Calculated properties

MnAg₂ (P4/nmm, no. 129); DFT-HSE06 (remark: not the ground state; doubtful); C33 88.04 GPa; C44 41.68 GPa; VRH Poisson's ratio 0.354; polycrystalline P-wave velocity 3.598 km s⁻¹; transverse wave speed c_T in a polycrystalline solid 1.710 km s⁻¹; θ_D from the mean sound velocity 219.3 K
Mg₂SiTe₄ (I4̄2m, no. 121); DFT-PBEsol; C33 24.06 GPa; C44 14.40 GPa; VRH Poisson's ratio 0.334; polycrystalline P-wave velocity 2.869 km s⁻¹; transverse wave speed c_T in a polycrystalline solid 1.431 km s⁻¹; θ_D from the mean sound velocity 148.2 K
Nb₄CN (I4̄m2, no. 119); DFT-PBEsol; C33 258.9 GPa; C44 79.24 GPa; orientationally averaged unscreened plasma frequency 3.332 eV; ab-plane unscreened plasma frequency 3.754 eV; intraband plasma energy for polarisation parallel to the c axis 2.261 eV; direction-averaged ρλ 12.21 10⁻¹⁶ Ω m²
MgCdO2 (R3m); DFT (LDA); C33 223.1 GPa; C44 22.69 GPa; VRH Poisson's ratio 0.387; polycrystalline P-wave velocity 5.468 km s⁻¹; transverse wave speed c_T in a polycrystalline solid 2.346 km s⁻¹; θ_D from the mean sound velocity 332.4 K
Nb₄B₂SnSb (P6̄m2, no. 187); DFT-PBEsol; C33 277.3 GPa; C44 143.0 GPa; VRH Poisson's ratio 0.260; polycrystalline P-wave velocity 6.022 km s⁻¹; transverse wave speed c_T in a polycrystalline solid 3.432 km s⁻¹; θ_D from the mean sound velocity 449.8 K
NbRu₅Al₄ (P4/mmm, no. 123); DFT-HSE06; C33 411.1 GPa; C44 113.2 GPa; VRH Poisson's ratio 0.269; polycrystalline P-wave velocity 6.832 km s⁻¹; transverse wave speed c_T in a polycrystalline solid 3.841 km s⁻¹; θ_D from the mean sound velocity 531.8 K
Sc₃CdGa₂ (P4/mmm, no. 123); DFT-PBEsol; C33 96.41 GPa; C44 74.37 GPa; VRH Poisson's ratio 0.301; polycrystalline P-wave velocity 4.851 km s⁻¹; transverse wave speed c_T in a polycrystalline solid 2.590 km s⁻¹; θ_D from the mean sound velocity 322.3 K
KCuC₂ (P4/mmm, no. 123); DFT (LDA); C33 402.3 GPa; C44 1.81 GPa; VRH Poisson's ratio 0.298
Ag₂Cu₂TiTe₄ (I4̄2m, no. 121); PBE0; C33 65.82 GPa; C44 17.71 GPa; VRH Poisson's ratio 0.312; polycrystalline P-wave velocity 3.263 km s⁻¹; transverse wave speed c_T in a polycrystalline solid 1.705 km s⁻¹; θ_D from the mean sound velocity 189.2 K
AuInS₂ (R3̄m, no. 166); DFT-PBEsol; C33 246.9 GPa; C44 5.93 GPa; VRH Poisson's ratio 0.395
La6Pb3O2 (I4/mmm); DFT-PBEsol; C33 114.5 GPa; C44 26.48 GPa; VRH Poisson's ratio 0.293; polycrystalline P-wave velocity 3.583 km s⁻¹; transverse wave speed c_T in a polycrystalline solid 1.938 km s⁻¹; θ_D from the mean sound velocity 210.6 K
ZrSiNbN₃ (P3m1, no. 156); DFT-PBEsol; C33 530.6 GPa; C44 191.2 GPa; VRH Poisson's ratio 0.258; polycrystalline P-wave velocity 8.347 km s⁻¹; transverse wave speed c_T in a polycrystalline solid 4.768 km s⁻¹; θ_D from the mean sound velocity 733.6 K